DFT results

orthorhombic Li2CaB3(1 1 0) surface (Cmcm) | r²SCAN+rVV10 | surface energy 0.87 J/m2
tetragonal MoTc2Si(2 0 1) surface (P42/mmc) | r2SCAN meta-GGA | surface energy 2.34 J/m2
tetragonal Ir2Pt6BeSi3(1 1 2) surface (P-4m2) | r2SCAN meta-GGA | surface energy 2.18 J/m2
monoclinic Cs4GaAlBi4(0 1 0) surface (P21/m) | r2SCAN meta-GGA | surface energy 0.25 J/m2
pseudowollastonite (CaSiO3) (C2/c), (021) surface | r2SCAN meta-GGA (remark: may be polar) | surface energy 1.05 J/m2
rhombohedral ordered WSe1.5S0.5(11-20) surface (R3m) | r²SCAN+rVV10 | surface energy 1.95 J/m2
hexagonal CaInSn(10-12) surface (P63mc) | r2SCAN meta-GGA | surface energy 0.48 J/m2
tetragonal Cd2SnSiAs4(1 1 4) surface (I-4) | r²SCAN+rVV10 | surface energy 0.80 J/m2